DFT results

1. tetragonal LaSbY (I4/mmm): r2SCAN+rVV10 5s orbital population per Sb atom (occupied states) 1.5, mean energy of the filled antimony 5s states measured from the Fermi level -9.68 eV, 5p orbital population per Sb atom (occupied states) 3.7, mean energy of the filled antimony 5p states measured from the Fermi level -2.95 eV
2. tetragonal FePd6V (P4/mmm): r2SCAN bulk elastic modulus 187 GPa
3. monoclinic GaGeLa (Cc): r2SCAN Ga quadrupolar coupling magnitude 17.4 MHz, maximum gallium nuclear quadrupole resonance (NQR) frequency 9.06 MHz, electric field gradient (EFG) V_zz at germanium nuclei -7.83 ×10²¹ V/m², Ge-site field-gradient asymmetry parameter 0.57, Ge quadrupolar coupling magnitude 37.1 MHz, maximum germanium nuclear quadrupole resonance (NQR) frequency 6.02 MHz
4. rhombohedral S2Y3 (R-3c): r2SCAN yttrium 4d density of states at the Fermi energy per eV per yttrium atom 0.72, sulfur 3p density of states at the Fermi energy per eV per sulfur atom 0.040
5. double perovskite La2MgO6Sn: r2SCAN n-type DOS effective mass 0.68 m_0, CB effective density of states at 300 K 1.4e+19 per cm³, energy separation to the next conduction band 0.46 eV, effective mass of holes 1.9 m_0, hole DOS effective mass 1.7 m_0, effective valence band density of states (300 K) 5.7e+19 per cm³
6. triclinic CuF6Te (P-1): HSE06 theoretical bandgap 2.66 eV
7. CaLaPd2 (Pmc21): r2SCAN DOS at the Fermi level 0.64 per eV per atom
8. orthorhombic RhZr2 (Cmcm): r2SCAN reflectance (λ = 450 nm) 50 %, reflectance (λ = 550 nm) 61 %, reflectance (λ = 633 nm) 64 %, reflectance (λ = 650 nm) 64 %
9. tetragonal SrZn11 (I41/amd): r2SCAN spectral width of the hyperbolic regime 0.00 eV, ⟨ε_2^inter⟩ (800–2500 nm) 56
10. cubic RhSr2 (Fm-3m): r2SCAN elastic tensor component C11 81.2 GPa, elastic tensor component C12 9.7 GPa, elastic tensor component C44 4.7 GPa
11. rhombohedral CsF8K3Rb4 (R-3m): r2SCAN average net Bader charge per Cs atom 0.88 e, average net Bader charge per Rb atom 0.88 e, average net Bader charge per K atom 0.88 e, average net Bader charge per F atom -0.88 e
12. cubic MoNb3O12Sr4 (Im-3m): r2SCAN+U shear modulus 85.5 GPa, Young's modulus (Y) 221 GPa, Poisson's ratio 0.29, density 5.76 g/cm3, hydrostatic bulk modulus 179 GPa, A^U 0.43
13. orthorhombic Cu2K3O4 (Cmcm): r2SCAN pressure coefficient of the band gap dE_g/dP -12.9 meV/GPa, theoretical change in band gap per unit volumetric strain 0.57 eV, theoretical direct-gap volume deformation potential a_V 0.78 eV, d ln μ/d ln V of the magnetic moment μ 0.06, hydrostatic bulk modulus 44.4 GPa
14. monoclinic AcNa2O6Pu (P21/c): r2SCAN+U distance between the nearest plutonium and oxygen atoms 1.98 Å, distance between the nearest sodium and oxygen atoms 2.34 Å, distance between the nearest actinium and oxygen atoms 2.43 Å
15. Sc5MgZn3 (P63/mcm): r2SCAN real part of the dielectric function at 633 nm 0.24, imaginary part of the relative permittivity at 633 nm 12
16. orthorhombic BaCa10Sr2 (Fmmm): r2SCAN magnetic moment 0.00 μ_B/atom